First-principles data

Formula, System, Functional, Remark, "Energy of the transition state relative to the neutral dangling bond alone, H2 in the gas and an electron at the conduction edge of Si [eV]", "Energy of the final state relative to the neutral dangling bond alone, H2 in the gas and an electron at the conduction edge of Si [eV]"
Si(001) surface covered with SiO₂, "Si dangling bond (backed by three Si, a centre of the Pb family) near the interface, 0.9 Å into the Si from interface 1, total charge -1, reaction: Si-H + H in a bond of the channel → bare Si + H2", hybrid DFT (HSE06), one path at one site in one model; the bonds that change differ from those named; this method missed its lab check, 0.46, -0.08